Crystal & Symmetry & Case & Functional & Remark & Result & measured \\
\hline
SiO$_{2}$ & Pna2$_{1}$, No. 33 & (010) face, film 14.2 angstroms in thickness & r2SCAN meta-GGA & - & conduction band minimum below the vacuum level 3.8 eV & SiO2 (amorphous): electron affinity 0.9 eV (300 K, approximate) \\
antiperovskite Sc$_{3}$InC & Pm$\bar{3}$m, No. 221 & - & DFT (PBE) & - & volume 19 Å^3/atom & - \\
TaGe$_{2}$ & P3$_{2}$12, No. 153 & neutral interstitial hydrogen (H$_{\mathrm{i}}$), 27 atoms/cell & DFT (PBE) & - & DOS within ~0.4 eV of E$_{F}$ 0.309 states/eV per atom & - \\
Al$_{3}$Ta$_{3}$N$_{8}$ & Pm, No. 6 & - & r²SCAN0 & - & calculated largest energy gap near the Fermi level 3.407 eV; calculated ε(lowest unoccupied) − ε(highest occupied) 3.407 eV & - \\
ZrO2 & Pca21 & (100) surface, 10.5 Å film & DFT (PBEsol) & - & ionization potential (IP) 7.3 eV & - \\
La$_{2}$MnGa$_{6}$ & - & (111)-cut slab, ~10 Å thick, indexed on the ordered crystal's axes, outermost Ga replaced by Ge & DFT (PBEsol) & - & work function φ 3.9 eV & - \\
WMoGeSi$_{3}$ & Amm2, No. 38 & (010) face, film 6.8 angstroms in thickness & r2SCAN meta-GGA & - & mean nearest-neighbor separation 2.538 Å; slab thickness d between the centres of the outermost atoms 4.991 Å; minimum atomic pair distance r$_{min}$ 2.480 Å & - \\
NbWMo$_{2}$ & Cmm2, No. 35 & (010) face, film 4.5 angstroms in thickness & DFT (PBE) & - & DOS within ~0.2 eV of E$_{F}$ 0.984 states/eV per atom & - \\
Si3C2Ge & Imm2 & (100) surface, 9.6 Å film & PET-OMAD-S (machine-learned potential) & - & γ$_{surf}$ 1.6 J/m^2 & - \\
ThPdSn & F$\bar{4}$3m, No. 216 & (110) face, film 14.2 angstroms in thickness & HSE06 hybrid DFT & - & calculated energy gap 0.3 eV & - \\
Ti$_{3}$Co$_{3}$GeSi$_{2}$ & P31m, No. 157 & neutral silicon vacancy (V$_{\mathrm{Si}}$), 27-atom supercell, referenced to the pure elements & DFT (PBEsol) & doubtful: it includes the strain energy of another functional's geometry & defect formation enthalpy ΔH$_{f}$ 3.8 eV & - \\
tetragonal WO$_{3}$ & P4/ncc, No. 130 & - & DFT-LDA & doubtful: it includes the strain energy of another functional's geometry & formation energy -2.5 eV atom⁻¹ & WO3 (distorted ReO3 type): formation enthalpy -200 kcal/mol, or -2.168 eV/atom (298 K) \\
Mg$_{4}$AsCl$_{5}$ & P$\bar{6}$2m, No. 189 & - & GW (G0W0 from PBEsol) & - & calculated energy gap 4.4 eV & - \\
WMoTe$_{4}$ & Pmmn, No. 59 & nanosheet, 1L & HSE06@PBE & - & calculated energy gap 1.6 eV & - \\
AlPN$_{2}$ & C2/m, No. 12 & nanosheet, 1L & PBE0@PBE & - & ionization potential (IP) 6.9 eV & - \\
zinc-blende HgSe & F-43m & (110) surface, 8.9 Å film & PBE+D3(BJ) & - & conduction band minimum below the vacuum level 4.8 eV & - \\
Mg6CdO7 & R-3m & Cl substituting for O (site 1 of 4), 4.76% Cl & DFT-LDA & - & calculated largest energy gap near the Fermi level 2.349 eV; calculated ε(lowest unoccupied) − ε(highest occupied) 0.000 eV & - \\
LuAlO$_{3}$ & R3c, No. 161 & (11$\bar{2}$0) face, film 7.9 angstroms in thickness & DFT (PBE) & - & γ$_{surf}$ 1.3 J/m^2 & - \\
SiSn & P3m1 & - & DFT-LDA & - & lattice parameter along the a axis 4.179 Å; c-axis length 10.41 Å & - \\
LiBiI4 & Imma & - & DFT-LDA & - & average electron effective mass 0.35 m₀ & - \\
FeCoB & Fmmm, No. 69 & (110) face, film 7.1 angstroms in thickness & DFT (PBEsol) & - & DOS within ~0.2 eV of E$_{F}$ 0.738 states/eV per atom; spin polarization P close to the Fermi level -37.77 %; highest spin moment of any atom 2.568 μ_B & - \\
WC-type NbN & P$\bar{6}$m2, No. 187 & - & DFT (PBE) & - & DOS within ~0.2 eV of E$_{F}$ 0.118 states/eV per atom & - \\
hexagonal diamond Si & P63/mmc & - & PET-OMat-S (machine-learned potential) & - & elastic tensor component C$_{44}$ 54.62 GPa; ν$_{VRH}$ 0.220; longitudinal wave velocity of the polycrystalline aggregate 8.791 km s⁻¹; aggregate shear-wave velocity V$_{S}$ 5.268 km s⁻¹; Debye temperature Θ$_{D}$ from the average sound velocity 634.8 K & Si (Fd-3m): Poisson's ratio 0.22 (polycrystal, polysilicon), longitudinal speed of sound 9.04 km/s, transverse speed of sound 5.35 km/s (298 K, isotropic average from elastic moduli); Si (diamond, Fd-3m): Debye temperature 640 K (300 K) \\
RuO2 & P42/mnm & Ir substituting for Ru, 1 in 8 & revPBE & - & DOS within ~0.4 eV of E$_{F}$ 0.572 states/eV per atom & - \\
ScZrGa$_{2}$Ge$_{2}$ & Amm2, No. 38 & (010) face, film 3.9 angstroms in thickness & DFT (PBEsol) & - & work function φ 4.0 eV & - \\
Al$_{5}$P$_{2}$As$_{3}$ & Imm2, No. 44 & (100) face, film 7.9 angstroms in thickness & PW91 & - & ionization potential (IP) 5.6 eV & - \\
Ni6CuInAu4 & Pmm2 & - & r2SCAN meta-GGA & doubtful: it includes the strain energy of another functional's geometry & mixing energy relative to Ni$_{6}$CuIn$_{5}$ and Ni$_{6}$CuAu$_{5}$ in the Pmm2 structure -21.68 meV/atom & - \\
LiPbOI & C2/m, No. 12 & (010) face, film 4.1 angstroms in thickness & HSE06@PBE & - & ionization potential (IP) 6.0 eV & - \\
α-MoSi$_{2}$ & - & - & DFT (PBEsol) & - & DOS within ~0.2 eV of E$_{F}$ 0.085 states/eV per atom & - \\
Mo2S3Te & Cm & sheet, 1 layer & PBE+D3(BJ) & - & ionization potential (IP) 5.3 eV & - \\
ZrTiSeS$_{5}$ & Pm, No. 6 & - & HSE06 hybrid DFT & - & calculated lowest direct bandgap 1.534 eV & - \\
Cs2KCrF6 & Fm-3m & - & DFT (PBEsol) & - & highest spin moment of any atom 2.791 μ_B & - \\